formula; space group; system; functional; remark; ΔEf [eV]
rhombohedral Cd7HgS7Se; R3m; neutral sulfur vacancy (site 3 of 7), 48-atom cell, from the pure elements; DFT-r2SCAN; -; 3.02
tetragonal Y2FeAl4Ge2; I4/mmm; neutral yttrium vacancy, 36-atom cell, from the pure elements; DFT-r2SCAN; -; 3.71
L12 UAl3; -; neutral uranium self-interstitial, 32-atom cell, U-rich; DFT-PBEsol; -; 0.45
orthorhombic Ga6P2As3Sb; Pmm2; neutral antimony-on-phosphorus antisite defect, 24-atom cell, from the pure elements; r2SCAN+SOC; doubtful: it includes the strain energy of another functional's geometry; 0.88
monoclinic MgZrNb2O8; C2; neutral oxygen vacancy (site 2 of 4), 24-atom cell, from the pure elements; optB86b-vdW; doubtful: it includes the strain energy of another functional's geometry; 5.27
hexagonal Zr3VC2; P63/mmc; neutral carbon vacancy, 36-atom cell, from the pure elements; DFT-HSE06; "not the ground state; doubtful: it includes the strain energy of another functional's geometry"; 2.35
tetragonal BaZnGa2Al; I-4m2; neutral aluminum-on-gallium antisite defect, 25-atom cell, from the pure elements; PET-OMat-S (machine-learned potential); -; 0.34
CuSO4; -; neutral copper vacancy in a sheet, 24-atom cell, from the pure elements; WC; doubtful: it includes the strain energy of another functional's geometry; 1.11